- Ag3 Au2 Y3 in P6̄2m, uniaxial strain ∥ [112̄0]: +3%, transverse dimensions constant: PBEsol electronic DOS in a window of about ±0.2 eV centered on the Fermi energy 0.604 states/eV per atom, strain energy 7.471 meV/atom, uniaxial tensile stress (negative in compression) 3.616 GPa
- Nb2 Sn1 in P6₃/mmc: PBEsol electronic DOS in a window of about ±0.2 eV centered on the Fermi energy 0.971 states/eV per atom
- ZrTaTi6 in Amm2: r2SCAN electronic DOS in a window of about ±0.2 eV centered on the Fermi energy 1.001 states/eV per atom, isotropic shear modulus μ (Hill approximation) 35.80 GPa, polycrystalline Young's modulus (Hill) 97.79 GPa, Voigt-Reuss-Hill Poisson ratio ν_VRH 0.366, longitudinal sound speed in the polycrystalline material 5.130 km/s, polycrystalline shear wave velocity 2.361 km/s
- hexagonal close-packed titanium: HSE06 electronic DOS in a window of about ±0.2 eV centered on the Fermi energy 0.519 states/eV per atom, avg. Fermi velocity vF 4.775 10⁵ m/s
- C1 Co2 Mg1 Ru1 in P4/mmm, +1.5% (001) biaxial strain: LDA electronic DOS in a window of about ±0.2 eV centered on the Fermi energy 1.096 states/eV per atom, spin polarization near EF -8.01 %, maximum local spin moment 0.236 μB
- Al2 In6 O1 in Fm3̄m, cell parameters taken from Sc₆Al₂O: PBEsol+SOC (remark: doubtful) electronic DOS in a window of about ±0.2 eV centered on the Fermi energy 0.415 states/eV per atom
- Cu2 Ni1 in C2/m, under an applied pressure of 16 GPa: r2SCAN electronic DOS in a window of about ±0.2 eV centered on the Fermi energy 0.617 states/eV per atom
- FeCo4Ni in P6/mmm: rVV10 electronic DOS in a window of about ±0.2 eV centered on the Fermi energy 0.895 states/eV per atom, spin polarization near EF -64.46 %, isotropic shear modulus μ (Hill approximation) 72.93 GPa, polycrystalline Young's modulus (Hill) 194.6 GPa, c11 339.4 GPa, c12 147.6 GPa